First-principles data

When a surface Al atom (bonded to 6 O; 3.6 Å below the adsorbate-free surface's top heavy atom) beside reacted F2 (split into 2 × F (on Al)) on amorphous Al2O3 bearing 7.2 OH groups per square nanometer (adsorbed at an areal density of 0.90/nm²) is calculated with r2SCAN+rVV10 (remark: one small patch, and a learned potential made the glass; the surface is metastable, as it has a lower form; other products may be lower), the shortest Al–O bond length is 1.77 angstrom and the longest Al–O bond is 2.22 angstrom.